Calculated properties

hexagonal Cr4InGaN2 (P-6m2, no. 187)
functional: r2SCAN
number of 4s electrons per gallium atom in filled states: 1.1
occupied Ga 4s band center relative to the Fermi level: -6.98 eV
number of 4p electrons per gallium atom in filled states: 2.3
occupied Ga 4p band center relative to the Fermi level: -3.79 eV
number of 2p electrons per nitrogen atom in filled states: 4.2
occupied N 2p band center relative to the Fermi level: -5.73 eV

triclinic CuRe2O8·4H2O (P-1, no. 2)
functional: r2SCAN+rVV10
Cu magnetic moment: 0.75 μB

tetragonal LaZnSnH (P4/nmm, no. 129)
functional: r2SCAN
average Bader volume per La atom: 22.3 Å³
average Bader volume per Zn atom: 17.5 Å³
average Bader volume per Sn atom: 28.9 Å³
average Bader volume per H atom: 8.8 Å³

rock-salt EuTe (Fm-3m)
functional: r2SCAN+rVV10
R(450 nm): 26 %
R(550 nm): 21 %
R(633 nm): 20 %
R(650 nm): 20 %

monoclinic In7Bi5 (Cm, no. 8)
functional: r2SCAN+rVV10
occupied Bi 6p band center relative to the Fermi level: -2.74 eV

orthorhombic MgPt2In2 (Pmmn, no. 59)
functional: r2SCAN
σ_abs/V for a small spherical nanoparticle in water at λ = 400–700 nm: 30 μm²/μm³
σ_abs/V for a small spherical nanoparticle in water at λ = 700–1350 nm: 3.4 μm²/μm³

rhombohedral NbHTeSe (R3m, no. 160)
functional: r2SCAN+rVV10
hole effective mass in the ab plane: 0.75 m₀
c-axis hole mass m_h,c: 1.1 m₀

trigonal DyCu2InO4 (P-3m1, no. 164)
functional: r2SCAN
hole effective mass in the ab plane: 2.3 m₀
c-axis hole mass m_h,c: 16 m₀

Hf4PdZn (Cmmm)
functional: r2SCAN
mean atomic volume: 19 Å³ per atom

trigonal Ta3CrGa2C2 (P3m1, no. 156)
functional: r2SCAN + spin-orbit coupling
MAE/V: -1.88 MJ/m³
magnetic anisotropy energy (MAE): -1.3 meV per magnetic atom

monoclinic Tl3Pr2AcS6 (C2/m, no. 12)
functional: r2SCAN+rVV10
remark: 4f levels left out
energy above the convex hull: 17 meV/atom
crystal density: 6.27 g cm⁻³
ΔE_f with SOC: -1.642 eV per atom

monoclinic Ti4InAl (C2/m, no. 12)
functional: r2SCAN
average partial charge on titanium by Bader partitioning: 0.53 e
average partial charge on indium by Bader partitioning: -1.15 e
average partial charge on aluminum by Bader partitioning: -0.96 e